Simulation summary

| crystal | space group | functional | result |
|---|---|---|---|
| rhombohedral Ba2Ca(BO3)2 | R-3m, rhombohedral | DFT-r2SCAN | density 4.72 g/cm3 |
| orthorhombic Y2Fe5Si4 | Fmmm, orthorhombic | DFT-r2SCAN | EFG Vzz (Y) 4.28 ×10²¹ V/m²; Y quadrupolar asymmetry parameter ηQ 0.40; EFG Vzz (Si) 4.73 ×10²¹ V/m²; Si quadrupolar asymmetry parameter ηQ 0.73 |
| rhombohedral MgMnCr2Se6 | R3, rhombohedral | DFT-r2SCAN | average atomic basin volume of magnesium from Bader analysis 5.9 Å3; average atomic basin volume of manganese from Bader analysis 10.6 Å3; average atomic basin volume of chromium from Bader analysis 10.9 Å3; average atomic basin volume of selenium from Bader analysis 28.0 Å3 |
| RbScVCl6 | P-31c | r²SCAN+U+rVV10 | saturation magnetic polarisation Js 0.13 T |